{"formula": "RuRh₄Al₅", "sg": "P4/mmm", "case": "with the lattice vectors of RuCo₄Al₅", "xc": "HSE12", "average DOS within approximately ±0.2 eV of the Fermi level [states/eV per atom]": 0.120}
{"formula": "HfSn₃O₈", "sg": "P2/m", "xc": "PET-OMat-S (machine-learned potential)", "directionally averaged lattice thermal conductivity κL at 300 K [W m-1 K-1]": 21.26, "average κL at 300 K (isotopically pure) [W m-1 K-1]": 21.85}
{"formula": "Ti₂Ru₂NiCuAl₂", "sg": "P4̄m2", "xc": "DFT-r2SCAN", "cell volume per atom [Å³/atom]": 13.5}
{"formula": "aluminum orthovanadate", "sg": "F4̄3m", "xc": "BLYP", "Voigt–Reuss–Hill shear modulus [GPa]": 22.46, "E_VRH [GPa]": 62.31, "elastic stiffness coefficient c11 [GPa]": 111.2, "elastic stiffness coefficient c12 [GPa]": 82.75, "elastic stiffness coefficient c44 [GPa]": 30.48}